Computed values

the reaction Rh(MeCp)(chd)* → Rh(MeCp)* + chd* on Rh(211) precovered with 7.9 O per nm² (1.78 nm² cell, chd: 1,3-cyclohexadiene) was studied in harmonic transition-state theory on optB88-vdW//rev-vdW-DF2 (remark: the same calculation in rev-vdW-DF2 missed its lab check on clean surfaces' barriers; the barrier may be too high, as the path starts above the reactants' lowest state; the surface itself rearranges; the layer rearranges into a higher form than its reference, and a lower one may exist; may be too fast, as any rise to the separated fragments isn't counted), where its common logarithm of the reaction probability per surface collision from the gas phase at 300 °C, layer blocking not included equals -2.9. Within harmonic transition-state theory on RPBE//rev-vdW-DF2, *HCHO → *CH2 + *O on CH2CHCHCH2*-precovered Mo(110), 1.8 CH2CHCHCH2* nm⁻² (slab area 1.12 × 10⁻¹⁴ cm² per cell) (remark: the layer has a lower arrangement that the search missed; any barrier to entering the layer is left out) is found to have a common logarithm of the reaction probability per surface collision from the gas phase at 300 °C, layer blocking not included of 0.0. the reaction Ru(acac)2(CO)2* → Ru(acac)2(CO)* + CO* on Ru(0001) precovered with 5.0 CH3 per nm² (1.59 nm² cell, acac: acetylacetonate) was studied in harmonic transition-state theory on r2SCAN+rVV10//rev-vdW-DF2 (remark: the same calculation in rev-vdW-DF2 missed its lab check on clean surfaces' barriers; any barrier to entering the layer is left out; may be too fast, as any rise to the separated fragments isn't counted), where its common logarithm of the reaction probability per surface collision from the gas phase at 300 °C, layer blocking not included equals 0.0. Within harmonic transition-state theory on r2SCAN+rVV10//rev-vdW-DF2, the reaction chd* → cyclo[CH2CHCHCHCHCH]* + H* on Ir(111) precovered with 1.9 hfac per nm² (1.61 nm² cell, chd: 1,3-cyclohexadiene, hfac: hexafluoroacetylacetonate) (remark: the same calculation in rev-vdW-DF2 missed its lab check on clean surfaces' barriers; any barrier to entering the layer is left out; may be too fast, as any rise to the separated fragments isn't counted) is found to have a common logarithm of the reaction probability per surface collision from the gas phase at 300 °C, layer blocking not included of 0.0.